{"compound": "CoMgO2", "space_group": "P3m1, no. 156", "method": "r²SCAN", "remark": "not the ground state", "maximum local spin moment [Bohr magnetons]": 2.631}
{"compound": "Sr2MnO4", "space_group": "I4/mmm", "lab value": "ordered moment = 2.42 μB (K2NiF4 type, for Mn, along c, neutron diffraction)", "method": "r²SCAN+rVV10", "maximum local spin moment [Bohr magnetons]": 2.759}